pristine RuAl(110), surface Ru atom (bonded to 6 Al and 4 Ru, and to F of the adsorbate; level with the adsorbate-free surface's top heavy atom) beside reacted CF (split into C (on Al and Ru) and F (on Al and Ru)), coverage 1.00 per nm² | PBEsol ΔSCF on r²SCAN+rVV10 geometries (remark: its lab check passed, but had no case like this; other products may be lower) | core-level Ru 3d5/2 binding-energy shift (relative to the substrate's own line): -0.13 eV